First-principles data

1. gaseous butylphosphonic acid (BuPO3H2), C atom (bonded to 3 H and C), isolated molecule: r2SCAN on r2SCAN+rVV10 geometries ground-state partial charge on C from Bader analysis 0.11 e, QTAIM charge of C in the presence of the core hole, including the hole's charge -1.09 e
2. bare α-Al<sub>2</sub>O<sub>3</sub> (0001) substrate, C atom (bonded to N and 2 C; C-N 1.35 Å, C-C 1.40 to 1.41 Å) of intact adsorbed benzotriazole, coverage 0.73 per nm²: r2SCAN on r2SCAN+rVV10 geometries ground-state partial charge on C from Bader analysis 0.31 e, QTAIM charge of C in the presence of the core hole, including the hole's charge -0.77 e, increase in the adsorbate's Bader electron population with the core hole (an overestimate of the charge transfer) 0.10
3. Ir(111) with one fcc-bound O atom per four top-layer Ir atoms (2×2 periodicity), C atom (in C2H3O; bonded to 3 H and C) of reacted acetic acid (split into C2H3O (on Ir and O) and OH (on Ir)), coverage 0.98 per nm²: r2SCAN on r2SCAN+rVV10 geometries (remark: other products may be lower) ground-state partial charge on C from Bader analysis -0.06 e, QTAIM charge of C in the presence of the core hole, including the hole's charge -1.11 e, increase in the adsorbate's Bader electron population with the core hole (an overestimate of the charge transfer) 0.50
4. clean β-Si<sub>3</sub>N<sub>4</sub>(0001) surface, C atom (in C2H5Zn; bonded to 3 H and C) of reacted ZnEt2 (split into C2H5Zn (on N and Si) and C2H5 (on Si)), coverage 0.67 per nm²: r2SCAN on r2SCAN+rVV10 geometries (remark: the surface is metastable, as it has a lower form; other products may be lower) ground-state partial charge on C from Bader analysis 0.01 e, QTAIM charge of C in the presence of the core hole, including the hole's charge -1.09 e, increase in the adsorbate's Bader electron population with the core hole (an overestimate of the charge transfer) 0.22
5. α-cristobalite SiO<sub>2</sub>(101) with 4.9 Q³ silanols/nm², C atom (in C8H8O2Ru; bonded to H, 2 C and Ru; one of 4 alike) of the adsorbed product of the step Ru(chd)(CO)3 → Ru(chd)(CO)2* + CO (chd = 1,3-cyclohexadiene), coverage 0.61 per nm²: r2SCAN on r2SCAN+rVV10 geometries (remark: the product may have lower forms) ground-state partial charge on C from Bader analysis -0.05 e, QTAIM charge of C in the presence of the core hole, including the hole's charge -1.08 e, increase in the adsorbate's Bader electron population with the core hole (an overestimate of the charge transfer) 0.10, peak-to-peak variation of the initial-state carbon 1s shift among like atoms 0.58 eV
6. bare, unpassivated amorphous InGaZnO<sub>4</sub>, C atom (in C5HF6O2; bonded to H and 2 C) of reacted hexafluoroacetylacetone (enol) (split into C5HF6O2 (on In and Zn) and H (on O)), coverage 0.86 per nm²: r2SCAN on r2SCAN+rVV10 geometries (remark: one small patch, and a learned potential made the glass; other products may be lower) ground-state partial charge on C from Bader analysis -0.04 e, QTAIM charge of C in the presence of the core hole, including the hole's charge -1.25 e, increase in the adsorbate's Bader electron population with the core hole (an overestimate of the charge transfer) 0.21
7. surface-hydroxylated m-HfO<sub>2</sub>(-111) (2.3 OH_t and 2.3 OH_br per nm²), C atom (in C10H24MoN3; bonded to 3 H and N; one of 2 alike) of the adsorbed product of the step O-H* + Mo(NtBu)2(NMe2)2 → O-Mo(NtBu)2(NMe2)* + HNMe2, coverage 0.76 per nm²: r2SCAN on r2SCAN+rVV10 geometries (remark: the product may have lower forms) ground-state partial charge on C from Bader analysis 0.25 e, QTAIM charge of C in the presence of the core hole, including the hole's charge -0.83 e, increase in the adsorbate's Bader electron population with the core hole (an overestimate of the charge transfer) 0.17, peak-to-peak variation of the initial-state carbon 1s shift among like atoms 0.30 eV
8. Ru(0001) with a quarter monolayer of atomic oxygen adsorbed at hcp hollows in a (2×2) arrangement, C atom (in C5H5; bonded to H and 2 C, and to Ru of the surface; C-C 1.42 to 1.46 Å, C-surface Ru 2.40 Å; one of 2 alike) of the adsorbed product of the step RuCp2 → Ru(C5H5)* + C5H5*, coverage 0.99 per nm²: r2SCAN on r2SCAN+rVV10 geometries (remark: the product may have lower forms) ground-state partial charge on C from Bader analysis -0.16 e, QTAIM charge of C in the presence of the core hole, including the hole's charge -1.21 e, increase in the adsorbate's Bader electron population with the core hole (an overestimate of the charge transfer) 0.83
9. clean (100)-oriented MgO surface, C atom (bonded to 2 O, and to O of the surface) of intact adsorbed CO2, coverage 0.71 per nm²: r2SCAN on r2SCAN+rVV10 geometries (remark: less sure, as electrons probably drifted into a level that the hole pulls down) QTAIM charge of C in the presence of the core hole, including the hole's charge 0.86 e, increase in the adsorbate's Bader electron population with the core hole (an overestimate of the charge transfer) 0.70
10. bare TiSi<sub>2</sub> (001) substrate (C54 phase), C atom (bonded to 3 H and C) of intact adsorbed BuSH, coverage 0.64 per nm²: r2SCAN on r2SCAN+rVV10 geometries (remark: the thin slab distorts; the surface is metastable, as it has a lower form) ground-state partial charge on C from Bader analysis -0.05 e, QTAIM charge of C in the presence of the core hole, including the hole's charge -1.12 e, increase in the adsorbate's Bader electron population with the core hole (an overestimate of the charge transfer) 0.35
11. GaAs in F-43m, C replacing Ga at the coherent twin interface with (111) twin plane, a rotation twin, charge +1: r2SCAN (VASP) Bader charge of C at the site nearest the fault plane -0.8 e, d<sub>min</sub>(C–As) at the site closest to the fault plane 2.112 Å, C off-site displacement (site nearest the fault plane) 0.02 Å, net atomic charge of C from Bader analysis, far from the fault -0.8 e, shortest C–As bond length far from the fault 2.112 Å, C off-site displacement (far from the fault plane) 0.00 Å
12. clean Si-Co-Si trilayer-terminated CoSi<sub>2</sub>(111), C atom (bonded to H, O and 2 C) of intact adsorbed AlMe2(OiPr), coverage 0.91 per nm²: r2SCAN on r2SCAN+rVV10 geometries (remark: at best metastable, as a reacted form is lower) ground-state partial charge on C from Bader analysis 0.40 e, QTAIM charge of C in the presence of the core hole, including the hole's charge -0.65 e, increase in the adsorbate's Bader electron population with the core hole (an overestimate of the charge transfer) 0.43
13. TiN(111), with a full layer of O in the places of the next N, and H on one O in three, C atom (in C5H14AlO; bonded to 3 H and Al; one of 2 alike) of reacted AlMe2(OiPr) (turned into C5H14AlO (with H from the slab, on O)), coverage 1.08 per nm²: r2SCAN on r2SCAN+rVV10 geometries (remark: an idealized termination; other products may be lower) ground-state partial charge on C from Bader analysis -0.73 e, peak-to-peak variation of the initial-state carbon 1s shift among like atoms 0.07 eV
14. bare Si(100) p(2×2) surface with tilted dimers, C atom (bonded to O and W; C-O 1.14 Å, C-W 2.10 Å; one of 2 alike) of intact adsorbed W(CO)6, coverage 0.85 per nm²: r2SCAN on r2SCAN+rVV10 geometries (remark: at best metastable, as a reacted form is lower; less sure, as electrons probably drifted into a level that the hole pulls down) QTAIM charge of C in the presence of the core hole, including the hole's charge 0.37 e, increase in the adsorbate's Bader electron population with the core hole (an overestimate of the charge transfer) 0.30
15. gaseous (1,5-cyclooctadiene)dimethylplatinum (PtMe2(cod)), C atom (bonded to 3 H and Pt; one of 2 alike), isolated molecule: r2SCAN on r2SCAN+rVV10 geometries ground-state partial charge on C from Bader analysis -0.23 e, QTAIM charge of C in the presence of the core hole, including the hole's charge -1.07 e
16. bare W(110), C atom (bonded to 3 H and C; one of 2 alike) of intact adsorbed iPrOH, coverage 0.88 per nm²: r2SCAN on r2SCAN+rVV10 geometries ground-state partial charge on C from Bader analysis 0.03 e
17. bare Pnma-NiSi(010) (shortest cell edge along b), C atom (bonded to 3 H and C) of intact adsorbed HNEtMe, coverage 0.89 per nm²: r2SCAN on r2SCAN+rVV10 geometries (remark: the thin slab distorts; the surface is metastable, as it has a lower form; the hole is probably overscreened in this small cell) QTAIM charge of C in the presence of the core hole, including the hole's charge -1.13 e, increase in the adsorbate's Bader electron population with the core hole (an overestimate of the charge transfer) 0.37
18. bare Mo(110), C atom (bonded to H, 2 C and Mo, and to 2 Mo of the surface) of intact adsorbed Mo(C6H6)2, coverage 0.89 per nm²: r2SCAN on r2SCAN+rVV10 geometries (remark: partly dissociated, with a bond stretched by over 18%; at best metastable, as a reacted form is lower) ground-state partial charge on C from Bader analysis -0.31 e, QTAIM charge of C in the presence of the core hole, including the hole's charge -1.16 e, increase in the adsorbate's Bader electron population with the core hole (an overestimate of the charge transfer) 0.87
19. clean (110)-oriented RuAl surface, C atom (in C4H4S; bonded to H and 2 C, and to Ru of the surface) of reacted thiophene (rearranged), coverage 1.00 per nm²: r2SCAN on r2SCAN+rVV10 geometries (remark: other products may be lower) ground-state partial charge on C from Bader analysis -0.08 e, QTAIM charge of C in the presence of the core hole, including the hole's charge -1.22 e, increase in the adsorbate's Bader electron population with the core hole (an overestimate of the charge transfer) 0.92
20. Al<sub>3</sub>Ni<sub>2</sub> in P-3m1, C diffusing interstitially, at the highest saddle for diffusion within the (001) plane, C next to 2 Al and 2 Ni: r2SCAN QTAIM atomic charge q(C) -1.92 e, volume of the C atom's Bader basin 15.0 Å^3
21. 4H-SiC in P63mc, C on Si's site next to F on C's site, 4H polytype, charge +3, on the Si site with 4 C at 1.88 to 1.89 Å and the C site with 4 Si at 1.88 to 1.90 Å: r2SCAN QTAIM charge of a single C atom 1.3 Å away from the defect centre 0.01 e, QTAIM charge of a single C atom 2.0 Å away from the defect centre -1.81 e, q<sub>Bader</sub>(C) averaged over 2 atoms 2.1 Å from the defect center -1.78 e, q<sub>Bader</sub>(Si) averaged over 2 atoms 2.6 Å from the defect center 2.77 e, QTAIM charge of a single Si atom 2.8 Å away from the defect centre 2.67 e, q<sub>Bader</sub>(C) averaged over 4 atoms 3.2 Å from the defect center -2.71 e
22. bare NiAl(110), C atom (in C3NiO3; bonded to O and Ni, and to Ni of the surface; one of 2 alike) of reacted Ni(CO)4 (split into C3NiO3 (on Al and Ni) and CO (on Ni)), coverage 1.08 per nm²: r2SCAN on r2SCAN+rVV10 geometries (remark: other products may be lower) ground-state partial charge on C from Bader analysis 0.79 e, QTAIM charge of C in the presence of the core hole, including the hole's charge 0.06 e, increase in the adsorbate's Bader electron population with the core hole (an overestimate of the charge transfer) 1.07